{"formula": "Ba4Zn5Bi", "sg": "C2/m", "xc": "optB88-vdW", "density of states within about 0.4 eV of the Fermi energy [states/eV per atom]": 0.789}
{"formula": "CVMo", "sg": "P2/m", "xc": "r2SCAN", "density of states within about 0.4 eV of the Fermi energy [states/eV per atom]": 0.496, "maximum phonon frequency at Γ (simulation cell) [cm⁻¹]": 736.7, "enthalpy of mixing ΔH_mix from the P-3m1 end members CV2 and CMo2 [meV per atom]": -23.50}
{"formula": "TiRuPtAl", "sg": "I-4m2", "xc": "PBEsol", "density of states within about 0.4 eV of the Fermi energy [states/eV per atom]": 0.335, "maximum phonon frequency at Γ (simulation cell) [cm⁻¹]": 385.9}
{"formula": "LaPtSn", "sg": "P-6m2", "xc": "MS-PBEl", "density of states within about 0.4 eV of the Fermi energy [states/eV per atom]": 0.552}
{"formula": "ordered Mg0.75Cd0.25Ge2", "sg": "R-3m", "xc": "PBEsol+D3(BJ)", "density of states within about 0.4 eV of the Fermi energy [states/eV per atom]": 0.259}
{"formula": "In3Al5P6Sb2", "sg": "R3m", "xc": "PBEsol", "density of states within about 0.4 eV of the Fermi energy [states/eV per atom]": 0.090, "arithmetic mean of the Voigt and Reuss shear moduli [GPa]": 30.82, "Hill Young's modulus E_H [GPa]": 80.15, "single-crystal elastic constant C11 [GPa]": 110.4, "single-crystal elastic constant C12 [GPa]": 45.61, "single-crystal elastic constant C13 [GPa]": 39.63}
{"formula": "Y2ZnIn", "sg": "P4/mmm", "xc": "rVV10", "density of states within about 0.4 eV of the Fermi energy [states/eV per atom]": 0.706}
{"formula": "ScTiZr6Cu4", "sg": "I4mm", "case": "+2.4% (001) biaxial strain, out-of-plane dimension fixed", "xc": "r2SCAN+SOC", "density of states within about 0.4 eV of the Fermi energy [states/eV per atom]": 0.759}